Relaxed structures from a DFT study of Si on Ge's site next to Y on Ge's site in GeO2 (P3121)

They can include metastable forms, forms that only their symmetry keeps from distorting, and reference structures, such as a clean host or a free molecule. Many lattices were held, and may come from another functional. Learned potentials proposed many of the starting structures, and made any amorphous part.

A supercell with the defect (40 Ge, 84 O, 1 Si and 1 Y atoms, net moment 1 μB), relaxed in HSE06:
126
Lattice="-2.4936 4.3191 -11.3491 12.4682 -4.3191 0 -9.9746 -8.6383 0" pbc="T T T"
Ge -6.11 -2.086 -11.301
Ge -1.132 -1.942 -11.33
Ge 3.881 -1.922 -11.332
Ge 1.322 2.375 -11.334
O 8.2 -0.246 -11.026
O -9.221 -4.709 -10.81
O -4.277 -4.694 -10.844
O 0.769 -4.719 -10.849
O -6.703 -0.517 -10.844
O 3.263 -0.39 -10.803
O -1.839 -0.401 -10.715
O -4.074 1.591 -10.384
O 1.215 -7.316 -9.977
O -3.706 -7.226 -9.984
O -1.228 -2.996 -9.963
O 3.828 -2.986 -9.952
O 1.211 1.289 -9.973
O -6.334 -3.151 -9.941
Ge 7.302 0.083 -9.57
Ge -0.204 -4.311 -9.463
Ge 4.839 -4.311 -9.477
Ge -5.263 -4.426 -9.425
Ge -10.218 -4.289 -9.442
Ge 2.247 0.003 -9.441
O -6.271 -5.782 -8.992
O -1.25 -5.597 -8.958
O 1.244 -1.336 -8.965
O 6.208 -1.135 -8.959
Y -3.474 0.242 -8.972
O 3.785 -5.527 -8.851
O -4.007 -1.76 -8.9
O -1.214 3.019 -8.917
O 6.023 -3.836 -8.261
O -1.636 -8.223 -8.202
O 0.794 -3.925 -8.091
O -9.229 -3.843 -8.079
O -4.323 -4.263 -7.952
O -1.654 0.442 -7.976
O 3.198 0.358 -8.023
Ge -6.09 -6.752 -7.552
Ge -1.097 -6.682 -7.601
Ge 1.373 -2.372 -7.569
Ge 6.386 -2.241 -7.643
Ge 3.879 -6.652 -7.526
Ge -3.689 -2.693 -7.508
Ge -0.995 1.949 -7.544
O 8.088 -2.532 -7.208
O -4.464 -7.061 -7.02
O 0.539 -6.869 -7.049
O -2.006 -2.78 -7.04
O -6.958 -2.617 -7.009
O 3.019 -2.601 -7.047
O 0.66 1.832 -7.041
O 0.609 -10.262 -6.207
O -1.98 -6.08 -6.227
O -6.851 -6.017 -6.16
O 3.02 -5.989 -6.162
O 5.538 -1.764 -6.216
O 0.473 -1.742 -6.221
O -4.437 -1.914 -6.114
Ge 8.94 -1.893 -5.763
Ge -3.614 -6.32 -5.69
Ge 1.373 -6.227 -5.661
Ge -1.173 -2.01 -5.718
Ge 3.884 -1.96 -5.681
Ge 6.375 -6.348 -5.614
Ge -8.496 -6.205 -5.634
O -1.778 -9.05 -5.251
O -1.796 -0.469 -5.209
O 3.372 -8.984 -5.101
O -4.206 -4.78 -5.141
O 5.781 -4.782 -5.144
O 0.758 -4.705 -5.097
O 3.285 -0.424 -5.146
O 8.7 -2.996 -4.446
O -3.722 -7.35 -4.285
O -8.685 -7.309 -4.298
O 1.244 -7.323 -4.314
O -6.273 -3.097 -4.252
O -1.3 -3.026 -4.306
O 3.768 -3.031 -4.317
Ge 9.691 -4.302 -3.86
Ge -2.706 -8.673 -3.816
Ge 2.295 -8.598 -3.786
Ge -5.185 -4.364 -3.76
Ge 4.773 -4.343 -3.791
Ge 2.266 -0.014 -3.789
Ge -0.275 -4.306 -3.748
O 1.27 -9.919 -3.331
O -1.289 -5.63 -3.256
O 3.739 -5.633 -3.259
O 8.562 -5.511 -3.324
O 1.223 -1.315 -3.305
O 6.237 -1.328 -3.292
O -6.19 -5.672 -3.223
O -1.674 -8.272 -2.463
O 10.68 -3.837 -2.505
O -6.739 -8.273 -2.392
O 3.203 -8.191 -2.354
O -4.173 -3.86 -2.431
O 5.727 -3.918 -2.397
O 0.644 -3.862 -2.332
Ge -3.655 -2.266 -1.973
Ge 1.353 -10.97 -1.945
Ge -6.097 -6.75 -1.861
Ge -1.147 -6.713 -1.901
Ge 3.854 -6.661 -1.857
Ge 6.332 -2.37 -1.896
Ge 1.258 -2.297 -1.863
O -1.977 -2.224 -1.574
O 2.98 -11.233 -1.387
O 0.505 -6.85 -1.367
O 7.974 -2.587 -1.377
O -4.463 -7.022 -1.346
O 5.48 -6.923 -1.314
O 2.878 -2.582 -1.306
O -4.534 -10.351 -0.556
O 0.493 -10.25 -0.608
O 7.991 -6.003 -0.551
O 0.324 -1.577 -0.591
O -6.967 -6.074 -0.511
O -1.993 -6.118 -0.503
O 2.986 -5.96 -0.51
Si -1.256 -1.716 -0.199
Ge 3.846 -10.593 -0.018
Ge -1.125 -10.525 -0.043
